First-principles data

Formula; Space group; System; Method; Calculated band gap Eg [eV]; lab value
Nb₃Co₄Ag; No. 156; -; r²SCAN; 0.00; -
C₂₆H₁₂S₈; No. 2; -; vdW-DF; 1.46; -
SnGeSc4Se8; R3m; -; HSE; 1.28; -
Lu₃Si₅N₉O; No. 57; -; MGGAC; 3.42; -
Ca₂Ti₂SnO₈; No. 12; uniaxial strain ∥ [001]: -1.5%; DD-RSH-CAM; 6.51; -
Hg₅ZnSe₅Te; No. 143; biaxial ε∥ = +2%, (0001) plane; r2SCAN50; 2.40; -
RbMgCuTe₂; No. 119; uniaxial strain ∥ [110]: +2%; HSE; 2.58; -
ScAgSe₂; No. 164; (101̄0)-plane biaxial strain: +2.25%, cell clamped out of plane; mBJ; 1.41; -
IrAgCu₂Al₄; No. 156; uniaxial strain ∥ [0001]: -0.8%; r²SCAN; 0.00; -
Ag3AlS4; Amm2; -; HSE; 0.00; -
WC; P4/nmm; +2.25% biaxial strain in the (100) plane; MN15-L; 0.00; unstrained WC (P-6m2): band gap = 0 eV (a metal, no gap)
Al₂Ga₃N₃As₂; No. 5; (001)-plane biaxial strain: +3%, cell clamped out of plane; HSE12; 1.99; -
Li₂MnCl₄; No. 121; (001)-plane biaxial strain: +2.4%, cell clamped out of plane; r²SCAN; 4.57; -
Pd₃ZrSSe₄; No. 156; -; r2SCAN+rVV10; 0.00; -
SnGeTe₄; No. 112; -; r2SCAN0; 0.38; -
Sc₂CoNiZn₂; No. 51; -; GGA-PBEsol; 0.00; -
Sn₄C₅; No. 12; using the Sn₄N₅ cell parameters; HSE; 0.00; -
LiH₃N₃C₃Se₃Cl; No. 160; at 8 GPa; B3LYP; 1.80; -
HfPdAuAl; F-43m; -; MS-PBEl; 0.00; -
CoNi₃Cu₄; No. 139; at 15 GPa; GGA-PBEsol; 0.00; -
In₂B₂PAs₃; No. 8; -; HSE; 0.42; -
Pb₇SnS₆Se₂; No. 10; -; GGA-PBEsol; 0.00; -
RbGaHf₂O₆; No. 123; (110)-plane biaxial strain: +4.5%, cell clamped out of plane; GGA-PBEsol; 1.37; -
GeSi5; P2/c; -; WC; 0.43; -